First-principles data

1. non-crystalline HfO2 with 6.7 surface OH groups per square nanometer, reaction O-H* + Hf(MeCp)2Me2 → O-Hf(MeCp)2Me* + CH4 (Hf(MeCp)2Me2 = dimethylbis(methylcyclopentadienyl)hafnium) at a full inhibitor layer of bis(dimethylamino)dimethylsilane (bound by SiMe2(NMe2)2 + H* → SiC4H12N* + C2H7N; 1.7 per nm²), at a gas pressure of 10 Pa, in a 1.19 nm² simulation cell: transition-state theory on HSE06-D3(BJ)//r²SCAN+rVV10 (remark: not checked against measurements; one patch of a glass that a learned potential made; with estimated vibrations) decadic logarithm of the reverse reaction rate constant, k in s⁻¹, at 250 °C -15.0, Arrhenius desorption energy E_des of the gaseous product, T = 250 °C 0.19 eV, log10 of the first-order rate constant for desorption of the gaseous product in s⁻¹ at 250 °C 11.1, lg of the reactive collision probability at the surface at 250 °C -16.7
2. Si [Fd-3m], ordered alloy with C on 1 of 8 Si sites, neutral Si7C cell of symmetry P-43m: r²SCAN average lattice parameter a referred to the host unit cell 5.169 Å, (V_alloy − V_host) per C atom -22.9 Å³
3. InGaZnO4 in the amorphous state, H atom (neighbours Zn at 1.64 Å (which has 3 O), Ga at 1.68 Å (4 O); nearest O at 2.38 and 2.57 Å) at interstitial H (charge -1; as H on metal; nearest metals Zn at 1.7 Å, Ga at 1.7 Å, Ga at 3.1 Å, In at 3.4 Å and In at 3.4 Å): HSE06 on r²SCAN geometries (remark: such values missed their lab check, which had only other elements; a learned potential made the glass; usually not the lowest form at this charge; includes a lasting rearrangement of the glass) nuclear quadrupole coupling constant C_Q of ²H 0.081 MHz, quadrupole asymmetry parameter η 0.31
4. gaseous SiMe3(OH), name: hydroxytrimethylsilane: binary-encounter-Bethe (BEB) theory on Hartree-Fock orbitals with an ωB97M-V threshold (remark: not checked against measurements) total electron-impact ionization cross section at 100 eV 13.0 Å², total electron-impact ionization cross section at 200 eV 10.4 Å², total electron-impact ionization cross section at 500 eV 6.09 Å², total electron-impact ionization cross section at 1000 eV 3.69 Å²
5. pristine Mo(110), inhibitor layer of 3-hexyne (bound by hexyne → C6H9* + ½ H2), surface cell area 1.54 nm²: r²SCAN+rVV10 (remark: this method missed its lab check on layers' densities and losses) saturation coverage, until sites run out or further molecules gain over 2.0 eV less than the first 3.3 molecules per nm²
6. a-InGaZnO (In:Ga:Zn = 2:2:1), Zn atom (neighbours O at 1.99, 2.02, 2.03 and 2.07 Å; H at 2.06 Å; nearest metal Zn at 2.92 Å; 2.06 Å from the defect) at interstitial H (charge 0; as H on metal; nearest metals Zn at 2.0 Å, Zn at 2.1 Å, Ga at 2.8 Å, Zn at 2.9 Å and Ga at 3.0 Å): r²SCAN (remark: a learned potential made the glass; this form is never the stable one in HSE06) atomic s spin population ρ_s in the PAW sphere -0.004 electrons, p spin population ρ_p inside the atom's PAW sphere 0.004 electrons, n_d↑ − n_d↓ in the atom's PAW sphere 0.024 electrons
7. Si0.5Ge0.5(100)-(2×1), with one Cl on each dimer atom, etch step (*Ge)(*Si)SiCl2 + HCl(g) → (*Si)SiCl3 + *GeH (HCl breaking the Si-Ge back bond; once the site has reacted with 1 HCl), 1.22 nm² supercell: r²SCAN+rVV10 (remark: not checked against measurements; includes the strain of a crowded layer; one random arrangement of the alloy) adsorption energy of the unreacted molecule (negative = exothermic) -0.17 eV, ΔE (separated reactants → product, best site) -0.39 eV
8. α-cristobalite SiO2(101) surface with 4.9 single silanol groups per nm², surface O atom (bonded to Si, and to Mo of the adsorbate; 0.4 Å below the adsorbate-free surface's top heavy atom) beside the adsorbed product of the step O-H* + Mo(NtBu)2(NMe2)2 → O-Mo(NtBu)2(NMe2)* + HNMe2, adsorbed at an areal density of 0.61/nm²: PBEsol ΔSCF on r²SCAN+rVV10 geometries (remark: its lab check passed, but had no case like this; the product may have lower forms) BE(O 1s) relative to E_vac of the surface prior to adsorption (single-line experimental calibration) 536.65 eV, E_B(O 1s) − E_B(substrate O 1s) -1.29 eV